Calculated properties

r2SCAN+rVV10 predicts that the etch step *Al + *OH + HF(g) + H2O(g) → *Al-F + H2O(g) + H2O(g) (HF turning OH into H2O, with H2O as the proton's relay) on AlN(0001), with OH on three in four of the top Al atoms and H2O on the rest (1.00 nm² cell) (remark: other bonds change too; the polar slab has an unscreened field; the surface is metastable, as it has a lower form) has a Al-F distance in the product between the atoms that were meant to bond of 3.36 Å.